Computed values

dielectric-dependent range-separated hybrid r²SCAN predicts that S on Sn's site in free-standing monolayer 1T-SnS2 (remark: such values missed their lab check) has a charge-state transition level (0/-1) referenced to the VBM of 2.88 eV, a charge-state transition level (0/-1) under the CBM of 0.71 eV, a Fermi-level position of the 0/-1 charge-state transition, with the vacuum level as zero of -5.15 eV, a charge-state transition level (-1/-2) referenced to the VBM of 3.35 eV, a charge-state transition level (-1/-2) under the CBM of 0.23 eV and a Fermi-level position of the -1/-2 charge-state transition, with the vacuum level as zero of -4.67 eV. DD-r²SCAN predicts that a phosphorus atom occupying a gallium lattice site in ZB gallium monoarsenide (spin-polarized, total moment 0 μB at charge state +2 and 1 μB at charge state +1) has a charge-state transition level (+2/+1) referenced to the VBM of 0.65 eV and a charge-state transition level (+2/+1) under the CBM of 0.70 eV. DFT-HSE06 predicts that mercury on a lattice site in carbon (Fd-3m) (lowest-energy configuration for each charge state) (remark: the spin is unsure) has a charge-state transition level (+1/0) referenced to the VBM of 1.71 eV, a pressure derivative of the (+1/0) level position above the valence-band maximum of 2 meV/GPa and a pressure coefficient of the (+1/0) transition level relative to the conduction band, as depth below the CBM of 3 meV/GPa. DD-r²SCAN predicts that a missing oxygen atom adjacent to hydrogen at an interstitial site in bixbyite indium sesquioxide (spin-polarized, total moment 0 μB at charge state +3 and 1 μB at charge state +2) (remark: one charge is never the lowest (negative U); the pair isn't bound at some charges) has a charge-state transition level (+3/+2) referenced to the VBM of 2.79 eV and a charge-state transition level (+3/+2) under the CBM of 0.73 eV. DFT-HSE06 gives substitutional N on the O site in amorphous In-Zn-O (In:Zn = 1:3) (average over sites) (remark: a learned potential made the glass; not checked against measurements, and a related check on crystals missed) a charge-state transition level (+1/-1) referenced to the VBM of 1.43 eV. r²SCAN with HSE06 band edges gives interstitial C in β-MoSi2 (P6222) (remark: an unsure finite-size correction; a lower state may be missing; a charge may not be stable; this method missed its lab check) a charge-state transition level (0/-2) referenced to the VBM of 0.22 eV and a charge-state transition level (0/-2) under the CBM of 0.31 eV. dielectric-dependent range-separated hybrid r²SCAN gives interstitial Ni inside the layer in free-standing monolayer 2H-MoSe2 (remark: the same atoms are lower as another defect; a charge is only barely stable; such values missed their lab check) a charge-state transition level (+1/0) referenced to the VBM of 0.04 eV, a charge-state transition level (+1/0) under the CBM of 2.39 eV and a Fermi-level position of the +1/0 charge-state transition, with the vacuum level as zero of -5.94 eV. DFT-r2SCAN predicts that substitutional N on the O site in amorphous In-Zn-O (In:Zn = 1:5) (on a fourfold-coordinated O site with Zn (1.98, 2.01 Å) and In (2.16, 2.23 Å) neighbors in the defect-free host) (remark: a learned potential made the glass; not checked against measurements, and a related check on crystals missed; one site in one model) has a charge-state transition level (+1/-1) referenced to the VBM of 0.31 eV. DD-RSH-CAM gives Ca on Zr's site in monoclinic ZrO2 (P21/c) a charge-state transition level (0/-2) referenced to the VBM of 1.96 eV and a charge-state transition level (0/-2) under the CBM of 4.33 eV. HSE06 on r²SCAN geometries gives an extra Co atom in hydrogenated amorphous silicon carbide (SiC:H) with 42% H (averaged over the lowest-energy site in each cell) (remark: not checked against measurements; the glass is a bond-switching model; this method may prefer other sites) a charge-state transition level (+1/0) referenced to the VBM of 1.41 eV. DFT-HSE06 predicts that carbon at an interstitial site in 2H-molybdenum(IV) telluride (remark: a lower state may be missing; a charge may not be stable; this method missed its lab check) has a charge-state transition level (+2/+1) referenced to the VBM of 0.16 eV, a charge-state transition level (+2/+1) under the CBM of 1.05 eV, a charge-state transition level (+1/0) referenced to the VBM of 0.22 eV and a charge-state transition level (+1/0) under the CBM of 0.99 eV. r²SCAN with HSE06 band edges + a hydrogenic model with r²SCAN's band mass predicts that silver at an interstitial site in β-gallia (remark: a lower state may be missing; less sure for a partly filled d or f shell; the host's gap may be too narrow) has a charge-state transition level (+1/0) referenced to the VBM of 4.17 eV and a charge-state transition level (+1/0) under the CBM of 0.03 eV.